First-principles data

formula	case	functional	remark	result
amorphous SiO2 surface bearing 4.1 OH groups per nm²	reaction O-H* + RuCpEt(CO)2 → O-Ru(C5H5)(CO)2* + C2H6 (RuCpEt(CO)2 = dicarbonyl(cyclopentadienyl)(ethyl)ruthenium), 1.45 nm² of surface per supercell	r2SCAN+rVV10	not checked against measurements; one patch of a glass that a learned potential made; the slab has a lower form	ΔE_rxn (separated reactants → adsorbed products) -1.36 eV; ΔE, separated reactants → separated products -1.17 eV; desorption energy of the gaseous by-product 0.19 eV
hydroxylated m-ZrO2(-111) surface (4.5 bridging OH/nm²)	reaction O-H* + MoCl5 → O-MoCl4* + HCl at a full inhibitor layer of butanethiol (bound by BuSH + OH* → C4H9S* + H2O; 3.0 per nm²), less one molecule per cell,, 1.33 nm² of surface per supercell	optB88-vdW//r2SCAN+rVV10	not checked against measurements	ΔE, separated reactants → separated products -0.99 eV
Si(111), with one H on each top Si atom	etch step (*Si)Si(OH)3 + H2O(g) → *SiH + Si(OH)4(g) (H2O breaking the last Si-Si back bond; once the site has reacted with 2 H2O), 1.15 nm² cell	HSE06-D3(BJ)//r2SCAN+rVV10	not checked against measurements; may include the relief of strain in an etched pit	E(separated products) − E(separated reactants) -1.22 eV; relative energy of the adsorbed product state (separated reactants = 0) -1.71 eV; desorption energy of the gas-phase product 0.50 eV
reaction dmpd* + O* → CH3C(CH2)CC(CH2)CH3* + OH* on Ru(10-11)	dmpd: 2,4-dimethylpentadienyl	optB88-vdW//rev-vdW-DF2	not checked against measurements	energy of reaction with all species adsorbed separately 0.16 eV
hydrogen-terminated Al0.25Ga0.75N(0001) surface	reaction Mg(C5H5)2(g) + H* → MgC5H5* + C5H6(g) (exchange with a surface group; the molecule's C atom bonds to the surface group's H atom, and the rest of the molecule stays on the surface) at a surface Ga atom, H on 3 of every 4 surface atoms, 1.04 nm² slab cell	RPBE//r2SCAN+rVV10	not checked against measurements; one random arrangement of the alloy; other bonds change too	energy of reaction between isolated reactants and isolated products 1.26 eV; energy change from separated reactants to products still adsorbed on the surface 1.21 eV; desorption energy of the gaseous product 0.05 eV
CO2(a) → CO(a) + O(a) on the Mo(110) surface with a preadsorbed oxygen density of 6.2 atoms/nm²	slab area 1.12 × 10⁻¹⁴ cm² per cell	rev-vdW-DF2	not checked against measurements	energy of reaction with all species adsorbed separately -1.51 eV
elementary step *SiH4 + *Cl → *SiH3 + *HCl on the Si-terminated (011) surface of IrSi (b < a < c setting)	-	optB88-vdW//rev-vdW-DF2	not checked against measurements	energy of reaction with all species adsorbed separately 0.04 eV
reaction HF* → F* + H* on Si-terminated tetragonal MoSi2(112) precovered with 14.5 F per nm²	slab area 1.24 × 10⁻¹⁴ cm² per cell	rev-vdW-DF2	not checked against measurements; the surface itself rearranges; an adsorbed state may be short-lived; the layer has a lower arrangement that the search missed; may include a further rebuilding of the surface	energy of reaction with all species adsorbed separately -1.00 eV
non-crystalline Si3N4 with 4.3 surface NH2 and 4.3 surface NH per square nanometer	reaction N-H* + SiH3Me → N-SiH2Me* + H2 (SiH3Me = methylsilane), 1.16 nm² of surface per supercell	rev-vdW-DF2//r2SCAN+rVV10	not checked against measurements; its edge-sharing tetrahedra may be unusually reactive; one patch of a glass that a learned potential made; the slab has a lower form	ΔE_rxn (separated reactants → adsorbed products) -0.79 eV; ΔE, separated reactants → separated products -0.70 eV; desorption energy of the gaseous by-product 0.09 eV
conversion of adsorbed AlH(CH3)2Cl and adsorbed Ir(CO)3 into adsorbed Ir(CH3)(CO)3 and adsorbed AlH(CH3)Cl on Al/Ir-terminated IrAl(110)	-	optB88-vdW//rev-vdW-DF2	this method puts whole depositions too far uphill; a bond is so stretched that an adsorbate may be little more than its pieces	energy of reaction with all species adsorbed separately -0.22 eV
COH* → CO* + H* step on ruthenium/silicon-terminated CsCl-type RuSi(110)	-	r2SCAN+rVV10//rev-vdW-DF2	not checked against measurements	energy of reaction with all species adsorbed separately -1.32 eV
scission of surface-bound N2 to 2 surface-bound N atoms on the Al/Ni termination of NiAl(110)	-	r2SCAN+rVV10//rev-vdW-DF2	not checked against measurements	energy of reaction with all species adsorbed separately -0.88 eV
H-passivated Ge(001)-(2×1) with −3.0% biaxial in-plane strain	reaction H* + H* → H2(g) (recombinative desorption) at the two atoms of one dimer (Ge-H and Ge-H), slab model with a 2.41 nm² lateral cell	HSE06-D3(BJ)//r2SCAN+rVV10 with a ωB97M-V cluster correction	not checked against measurements	reaction energy including product desorption 1.48 eV; energy change of reaction up to the adsorbed products 1.38 eV; desorption energy of the gaseous product 0.10 eV
the reaction CH3N(CH3)CH2CHN(CH3)CH3* → CH3N(CH3)CH2CHN(CH2)CH3* + H* on Si-terminated NiSi2(111)	-	r2SCAN+rVV10//rev-vdW-DF2	not checked against measurements	energy of reaction with all species adsorbed separately 0.16 eV
step in which adsorbed AlH(CH3)2 and adsorbed TaCl5 react to give adsorbed AlH(CH3)2Cl and adsorbed TaCl4 on Al-terminated Al3Ta(110)	-	rev-vdW-DF2	this method puts whole depositions too far uphill; the program warned about an electronic state	energy of reaction with all species adsorbed separately -0.79 eV
the reaction cyclo[C(CHC)CCHCHCH]* → CCHCHCHCCHC* on Rh(211)	-	RPBE//rev-vdW-DF2	not checked against measurements	energy of reaction with all species adsorbed separately -0.28 eV